a-InGaZnO₄ (cooling rate 270 K/ps), Zn atom (neighbours O at 1.93, 2.03 and 2.06 Å; H at 1.72 Å; nearest metal Ga at 2.78 Å; 1.72 Å from the defect) at an O vacancy holding one H (charge -1; as H on metal; the missing O was bonded to 2 In and 2 Zn; nearest metals Zn at 1.9 Å, In at 2.0 Å, In at 2.5 Å, Zn at 2.8 Å and In at 3.5 Å); DFT-r2SCAN (remark: not checked against measurements; a learned potential made the glass; metals trap two of the electrons, and in HSE06 such forms are almost never as stable as charge +1; includes a lasting rearrangement of the glass; without the cell's charged background, about 0.2 eV higher per unit of positive charge; with the core hole its sign may differ); initial-state Zn 1s core-level shift (CLS) from the mean Zn binding energy in the defect-free film 0.96 eV; change in the atom's initial-state Zn 1s binding energy on introducing the defect 0.61 eV